Computed values

Within PBEsol ΔSCF on r2SCAN+rVV10 geometries, a C atom (bonded to 3 H and N; one of 4 alike) of intact adsorbed W(NtBu)2(NMe2)2 on bare Ru(0001) (coverage 0.63 per nm²) (remark: its lab check passed, but had no case like this; partly dissociated, with a bond stretched by over 18%; at best metastable, as a reacted form is lower) is found to have a C 1s core-level binding energy (CLBE, Fermi-level reference, aligned to one measured peak) of 285.19 eV.

A C atom (in C5H10O2; bonded to 2 O and C, and to C of the surface) of reacted tBuCOOH (turned into C6H13O2 (with CH3 from the slab, on Si)) on amorphous SiO₂ terminated with 2.1 OSiMe3 and 2.1 OH per nm² (areal coverage of 0.69 per square nanometer) was studied in HSE06 ΔSCF on r2SCAN+rVV10 geometries (remark: its lab check passed, but had no case like this; one small patch, and a learned potential made the glass; the surface is metastable, as it has a lower form; other products may be lower), where its C 1s BE (vs. E_vac of the adsorbate-free surface, one-point calibration to experiment) equals 292.45 eV.

Within HSE06 ΔSCF on r2SCAN+rVV10 geometries, a C atom (in C2H5Zn; bonded to 2 H, C and Zn) of the adsorbed product of the step N-H* + ZnEt2 → N-ZnEt* + C2H6 on AlN(10-10) surface with every topmost Al capped by one NH₂ and every topmost N by one H (areal coverage of 1.08 per square nanometer) (remark: its lab check passed, but had no case like this; the product may have lower forms) is found to have a C 1s BE (vs. E_vac of the adsorbate-free surface, one-point calibration to experiment) of 288.02 eV.

A C atom (in C8H24N4Ta; bonded to 3 H and N; one of 8 alike) of the adsorbed product of the step O-H* + Ta(NMe2)5 → O-Ta(NMe2)4* + HNMe2 on amorphous Ta2O5 with 4.7 OH per nm² (coverage 0.79 per nm²) was studied in PBEsol ΔSCF on r2SCAN+rVV10 geometries (remark: its lab check passed, but had no case like this; one small patch, and a learned potential made the glass; the surface is metastable, as it has a lower form; the product may have lower forms), where its C 1s BE (vs. E_vac of the adsorbate-free surface, one-point calibration to experiment) equals 289.67 eV.

Within r2SCAN ΔSCF on r2SCAN+rVV10 geometries, a C atom (in C4H10O2Sb; bonded to 3 H and C; one of 2 alike) of the adsorbed product of the step N-H* + Sb(OEt)3 → N-Sb(OEt)2* + EtOH on NH₂- and NH-covered beta-phase Si₃N₄(0001) (6.0 and 6.0 per nm², respectively) (areal coverage of 0.67 per square nanometer) (remark: its lab check passed, but had no case like this; the product may have lower forms; less sure, as electrons probably drifted into a level that the hole pulls down) is found to have a C 1s BE (vs. E_vac of the adsorbate-free surface, one-point calibration to experiment) of 289.14 eV.

Within RPBE ΔSCF on r2SCAN+rVV10 geometries, a C atom (bonded to H, 2 C and Hf; one of 10 alike) of intact adsorbed HfCp2Cl2 on Mo(110)-(2×1) with 0.5 ML of O in threefold hollow sites (areal coverage of 0.89 per square nanometer) (remark: its lab check passed, but had no case like this; the hole is probably overscreened in this small cell) is found to have a C 1s core-level binding energy (CLBE, Fermi-level reference, aligned to one measured peak) of 285.19 eV.

A C atom (in C4H11O3Si; bonded to 2 H, O and C; one of 2 alike) of the adsorbed product of the step O-Si(OEt)3* + H2O → O-Si(OH)(OEt)2* + EtOH (earlier: Si(OEt)4 binds at O-H and loses OEt as EtOH) on hydroxylated monoclinic HfO₂(-111) surface (2.3 terminal OH/nm², 2.3 bridging OH/nm²) (areal coverage of 0.76 per square nanometer) was studied in HSE06 ΔSCF on r2SCAN+rVV10 geometries (remark: its lab check passed, but had no case like this; the product may have lower forms), where its C 1s BE (vs. E_vac of the adsorbate-free surface, one-point calibration to experiment) equals 291.28 eV.

A C atom (in C4H10AlO4; bonded to 3 H and Al) of the adsorbed product of the step O-AlMe(OiPr)* + O3 → O-AlMe(OCMe2-OOOH)* (earlier: AlMe2(OiPr) monomer binds at O-H and loses Me as CH4) on hydroxylated α-Al₂O₃(0001) (15.3 bridging OH/nm²) (areal coverage of 0.73 per square nanometer) was studied in r2SCAN ΔSCF on r2SCAN+rVV10 geometries (remark: its lab check passed, but had no case like this; the product may have lower forms), where its C 1s BE (vs. E_vac of the adsorbate-free surface, one-point calibration to experiment) equals 287.33 eV.